Computed values

[DD-RSH-CAM] ordered In0.5Al0.5P in P-4m2, No. 115, silicon substitutional on phosphorus (SiP) (remark: this method missed its lab check): highest stable charge = 1 e, lowest stable charge = -1 e
[r²SCAN] InGaAs2, recoiling As atom, CuAu-ordered zinc blende structure, bonded to 2 Ga and 2 In, 144-atom cell at 0 K, kicked about 3° off [111], 70° from pointing at a bonded neighbour, on a line that passes 2.2 Å from the As atom 3.3 Å ahead, one trajectory after a recoil of 9.95 eV (remark: not checked against measurements): potential energy over the perfect crystal's (at the trajectory's highest frame) = 8.79 eV
[RPBE on rescaled r2SCAN geometries] Cu (copper) in Fm-3m, No. 225, Ir_Cu-H_i pair, 108-site supercell, 3.20 Å apart, sharing 3 host neighbours, H beside 6 Cu (remark: not checked against measurements): binding energy (positive if they attract) = -0.051 eV
[RPBE on r2SCAN geometries] TiSi2 (titanium disilicide) in Cmcm, No. 63, vacancy-assisted cobalt migration, on Ti's site, paired with a vacancy of Ti, axes a < c < b, rich limits set by the pure elements or spontaneous vacancies, ignoring other compounds (remark: the same calculation in r2SCAN missed its lab check; an upper bound; a lower path may be missing; diffusion in real samples may be far faster): activation energy of diffusion with equilibrium vacancies (Ti-rich) = 5.94 eV, activation energy of diffusion with equilibrium vacancies (Si-rich) = 4.56 eV
[r2SCAN+rVV10] Ga-doped BaZrO3 perovskite with 1 Ga on Zr sites and 1 interstitial hydrogen per 8 f.u., lowest arrangement found, stress-free, space group Pm (remark: not checked against measurements; its symmetry isn't settled): mean bond length of Ba = 2.947 Å, shortest bond of Ba = 2.807 Å, effective coordination number of Ba = 11.8, largest displacement of Ba from its ideal site = 0.10 Å, mean bond length of Zr = 2.095 Å, shortest bond of Zr = 2.012 Å
[harmonic transition-state theory on rev-vdW-DF2] the reaction Ir(MeCp)(cod)* → Ir(cyclo[CCH2CH2CHCHCH2CH2CH])(MeCp)* + H* on Ir(111) precovered with 7.4 O per nm², 1.61 nm² cell, cod: 1,5-cyclooctadiene (remark: this method missed its lab check on clean surfaces' barriers; includes a transfer of charge that depends on the cell, and is probably overstated; may be too fast, as any rise to the separated fragments isn't counted): log10 of the forward rate constant in s⁻¹ (200 °C) = 0.8, log10 of the forward rate constant in s⁻¹ (300 °C) = 2.9, log10 of the forward rate constant in s⁻¹ (400 °C) = 4.3
[PBEsol] vacancy-compensated Sr-doped Pca2₁ Hf0.5Zr0.5O2, Sr on 3.12% of cation sites and vacancies on 1.56% of O sites, (001) film at +1% biaxial strain, one quasi-random Zr16Hf15SrO63 cell, uniform polarization reversal with oxygen crossing the cation planes, through Pbcm (remark: the same calculation in r2SCAN+rVV10 missed its lab check; real films switch at far lower fields): intrinsic coercive field from the path's steepest slope (forward) = 16.7 MV/cm, intrinsic coercive field from the path's steepest slope (backward) = 16.7 MV/cm
[HSE06 on r2SCAN geometries] amorphous gallium zinc oxide with an atomic Ga:Zn ratio of 5:1, Ga atom (bonded to 4 O; 2.75 Å from the defect) (the lower in coupling of 2 such) at interstitial H (charge -1; as a hydroxyl; nearest metals Zn at 2.2 Å, Ga at 2.6 Å, Ga at 2.7 Å, Ga at 2.8 Å and Ga at 2.9 Å) (remark: such values missed their lab check; a learned potential made the glass; metals trap two of the electrons; includes a lasting rearrangement of the glass): quadrupole coupling C_Q of ⁷¹Ga = -18.4 MHz